Simulation summary

## LuInOSe$_{2}$ (No. 129), same cell size and shape as LaInOSe$_{2}$
HSE06 results
calculated band gap: 1.46 eV

## PdNiGe (No. 129), ε_[001] = +1%, uniaxial
r2SCAN+rVV10 results
calculated band gap: 0.00 eV